We ran PBEsol on AgCuAl$_{4}$ [P3m1] and found that its ρλ product along [001] is 9.049 10⁻¹⁶ Ω m², its polycrystalline Poisson's ratio ν (Hill average) is 0.302, its polycrystalline longitudinal elastic wave velocity v$_{l}$ is 5.623 km/s, its speed of sound (shear waves, polycrystal) is 2.995 km/s and its Debye temperature (elastic) is 400.7 K.
We ran r²SCAN on Mg$_{5}$Li [P-62m] (lattice fixed to that of Mg$_{5}$Zn) and found that its ρλ product along [001] is 12.52 10⁻¹⁶ Ω m².